{"compound": "hydroxylated α-Al2O3(1-102), with 4.1 terminal OH and 4.1 bridging OH per nm², after replacing 5.8 OH per nm² by Cl", "system": "1.22 nm² cell", "method": "r2SCAN+rVV10", "remark": "a rebuilt layer, which a real surface needn't reach; from a provisional projection; the starting surface has a lower form", "mean Cl-Al ICOHP for added Cl bonded to 2 Al [eV]": -4.42, "mean ICOBI per Cl–Al bond, added Cl with 2 Al neighbors": 0.52}